Calculated properties

With PBE, we obtain for Cr₃Re₂ (space group I4/mmm, no. 139) a bulk modulus of 300 GPa.

With PBE, we obtain for Co₅Mn₄Ti (space group P4/mmm, no. 123) a net magnetization of 1.7 μ_B/atom.